InGaZnO4 quenched into the amorphous state at 3 K ps⁻¹, Ga atom (neighbours O at 1.90, 1.91, 1.94, 1.97 and 1.99 Å; nearest metal Ga at 2.81 Å), pristine, quenched model 8; DFT-r2SCAN (remark: not checked against measurements; a learned potential made the glass); initial-state contribution to the Ga 1s binding energy shift from the average over Ga atoms in the defect-free film: -0.11 eV